{"formula": "β-Y₂Si₂O₇", "case": "(110)-oriented surface, thickness t = 16.1 Å", "xc": "r2SCAN+rVV10", "electron affinity (EA) [eV]": 1.76}
{"formula": "rhombohedral ordered NaCl₀.₅Br₀.₅", "sg": "R3̄m, rhombohedral", "case": "(112̄0)-oriented surface, thickness t = 15.9 Å", "xc": "DFT (LDA)", "electron affinity (EA) [eV]": 2.31}
{"formula": "BiSbSeTe2", "sg": "P21/m", "case": "sheet, 2 layers", "xc": "rev-vdW-DF2", "electron affinity (EA) [eV]": 4.53}
{"formula": "trigonal Si₃H", "sg": "P3̄m1, trigonal", "case": "two-dimensional (2D) nanosheet, 1 ML", "xc": "DFT (LDA)", "electron affinity (EA) [eV]": 3.95}
{"formula": "monoclinic HfSnS₄", "sg": "P2/m, monoclinic", "case": "two-dimensional (2D) nanosheet, layer count 2", "xc": "rev-vdW-DF2", "electron affinity (EA) [eV]": 6.52}
{"formula": "BeCdHgSe3", "sg": "P3m1", "case": "(11-20) surface, 8.1 Å film", "xc": "hybrid DFT (HSE06)", "electron affinity (EA) [eV]": 4.03}
{"formula": "orthorhombic Ga₂AlAs₃", "sg": "Imm2, orthorhombic", "case": "(010)-oriented surface, thickness t = 18.1 Å", "xc": "PBE+rVV10L", "electron affinity (EA) [eV]": 4.25}
{"formula": "ordered Mo₀.₅W₀.₅S₂", "case": "two-dimensional (2D) nanosheet", "xc": "DFT (r2SCAN)", "electron affinity (EA) [eV]": 4.26}
{"formula": "monoclinic Al₅GaSb₆", "sg": "Cm, monoclinic", "case": "(010)-oriented surface, thickness t = 13.2 Å", "xc": "PBE+D3(BJ)", "electron affinity (EA) [eV]": 3.85}
{"formula": "rhombohedral Ga₃AlP₂As₂", "sg": "R3m, rhombohedral", "case": "(112̄0)-oriented surface, thickness t = 3.9 Å", "xc": "DFT-PBEsol", "electron affinity (EA) [eV]": 3.81}
{"formula": "trigonal Cd₂AsCl", "sg": "P3m1, trigonal", "case": "(112̄0)-oriented surface, thickness t = 4.5 Å", "xc": "PBE+D3(BJ)", "electron affinity (EA) [eV]": 3.59}
{"formula": "ZrO₂", "case": "(100) thin film, film thickness ~7 Å", "xc": "DFT (r2SCAN)", "electron affinity (EA) [eV]": 3.81}
{"formula": "zinc-blende SiC", "case": "(110)-oriented surface, 15.5 Å film with H-terminated surfaces", "xc": "HSE06@PBE", "electron affinity (EA) [eV]": 3.04}
{"formula": "monoclinic ordered Ga₀.₈Al₀.₂As", "sg": "Cm, monoclinic", "case": "(010)-oriented surface, thickness t = 4.0 Å", "xc": "DFT-PBEsol", "electron affinity (EA) [eV]": 3.61}
{"formula": "hexagonal BiTeI", "sg": "P6₃mc, hexagonal", "case": "two-dimensional (2D) nanosheet, layer count 4", "xc": "PBE0@PBE", "remark": "doubtful", "electron affinity (EA) [eV]": 3.50}
{"formula": "B₆C₃SeS₂", "case": "two-dimensional (2D) nanosheet", "xc": "hybrid DFT (HSE06)", "remark": "doubtful", "electron affinity (EA) [eV]": 3.13}